First-principles data

Crystal	Space group	Case	Method	Remark	Result
Ta4GeSi	P4/mcc	(101) surface, 7.9 Å film	HSE06	doubtful: it includes the strain energy of another functional's geometry	surface energy 2.59 J/m2
(100)-oriented tetragonal AsFe$_2$Ni surface	No. 82	9.1 Å film	r2SCAN	-	net magnetic moment 1.41 μB/atom
Ru2Ir9Ni	P4/mmm	neutral Ni vacancy, 48-atom cell, from the pure elements	MS-PBEl	doubtful: it includes the strain energy of another functional's geometry	formation energy 2.02 eV
tetragonal Al$_6$MoZr	No. 123	-	r2SCAN-L	-	density of states within about 0.4 eV of the Fermi level 0.364 states/eV per atom
(100)-oriented orthorhombic Ag$_2$S$_3$ surface	No. 43	6.0 Å film	r2SCAN+D4	-	electron affinity 4.62 eV
cubic RbNiF3	Pm-3m	Li substituting for Ni, 1 in 6	SOGGA11-X	-	net spin moment of the cell 1 μB; largest spin moment on one atom 1.803 μB
ScZr2Al	P4/mmm	Hf substituting for Zr, 1 in 16	HSE06	doubtful: it includes the strain energy of another functional's geometry	substitution energy 0.17 eV
IrSnS4	P2/m	sheet, 1 layer	r2SCAN-L	-	work function 6.33 eV